Simulation summary

Crystal & Case & Functional & Remark & Formation energy in charge state -1, referenced to the H-passivated site [eV] \\
\hline
•Ga≡As3 defect near the Al$_2$O$_3$/In$_{0.5}$Ga$_{0.5}$As(110) interface & 1.1 Å into the In0.5Ga0.5As from interface 1, the upper (110) face of In0.5Ga0.5As against Al2O3, Fermi level at the VBM of In0.5Ga0.5As, against H2 molecules & HISS & one site in one model; a charge may be bound only by the small cell; not checked against measurements & 1.85 \\